formula, case, method, remark, transition level above valence band of amorphous Al2O3 (-1/-2) [eV], transition level below conduction band of amorphous Al2O3 (-1/-2) [eV], transition level above valence band of In0.5Ga0.5As (-1/-3) [eV], transition level below conduction band of In0.5Ga0.5As (-1/-3) [eV], transition level above valence band of amorphous Al2O3 (-1/-3) [eV], transition level below conduction band of amorphous Al2O3 (-1/-3) [eV]
missing In atom near the interface of Al₂O₃ on In₀.₅Ga₀.₅As(001) terminated by cations, "(2 As, 3 O)-coordinated site in In₀.₅Ga₀.₅As, d = 0.3 Å from interface 2, lower cation-terminated (001) face in contact with Al₂O₃", HSE06, one site in one model; one charge is only metastable; includes a wider rearrangement of the stack; not converged with the cell's size; this method missed its lab check, 3.39, 2.05, 1.13, -0.61, 3.06, 2.38